KLiO (space group P2_13) by r²SCAN+rVV10 -> density 2.56 g/cm³, cohesive energy 3.37 eV/atom
NaTaO2F2 (space group Pnc2) by r²SCAN -> density 5.80 g/cm³, cohesive energy 5.92 eV/atom
SmThB4C4 (space group P4/m) by r²SCAN -> density 7.18 g/cm³, energy above competing phases 15 meV/atom, states at Fermi level 0.24 per eV per atom
Ge3TeS2 (space group Pnma) by r²SCAN -> density 4.49 g/cm³, energy above competing phases 69 meV/atom, cohesive energy 3.46 eV/atom
YZrB4 (space group P6/mmm) by r²SCAN -> density 5.55 g/cm³, energy above competing phases -6 meV/atom, cohesive energy 6.61 eV/atom, states at Fermi level 0.23 per eV per atom
LuSeI (space group Pmmn) by r²SCAN+D4 -> density 6.16 g/cm³, energy above competing phases -8 meV/atom
Ba3Ge2O4Te3 (space group R3m) by r²SCAN -> density 5.24 g/cm³, cohesive energy 4.69 eV/atom; vs observed: density 5.366 g/cm³ (trigonal, X-ray density)
Ba2ThS6 (space group P4_2/nmc) by r²SCAN+rVV10 -> density 4.80 g/cm³, energy above competing phases -3 meV/atom, cohesive energy 5.20 eV/atom
K2Ag3BH4 (space group P3m1) by r²SCAN+rVV10 -> density 3.78 g/cm³, cohesive energy 2.92 eV/atom, states at Fermi level 0.161 per eV per atom
Ga4AlGeSb4 (space group I-4) by r²SCAN -> density 5.18 g/cm³, energy above competing phases 31 meV/atom, cohesive energy 3.06 eV/atom, states at Fermi level 0.27 per eV per atom
YTiTaO6 (space group P2_1/c) by r²SCAN -> density 6.52 g/cm³, energy above competing phases -7 meV/atom, cohesive energy 7.25 eV/atom
LiInSnTe4 (space group I-4) by r²SCAN+rVV10 -> density 5.22 g/cm³, energy above competing phases 37 meV/atom, cohesive energy 3.01 eV/atom
CsBH4 (space group P42/nmc) by r²SCAN+rVV10 -> density 2.58 g/cm³, energy above competing phases -126 meV/atom, cohesive energy 3.21 eV/atom; vs observed: CsBH4 (cubic, Fm-3m): density 2.404 g/cm³
AgTiOF3 (space group Pc) by optB86b-vdW -> density 4.73 g/cm³, energy above competing phases -14 meV/atom
AgMgInI6 (space group R3) by r²SCAN+rVV10 -> density 5.29 g/cm³, energy above competing phases -1 meV/atom, cohesive energy 2.54 eV/atom
2H-WS2 by optB86b-vdW -> density 7.60 g/cm³, energy above competing phases -894 meV/atom; vs observed: density 7.5 g/cm³ (C7)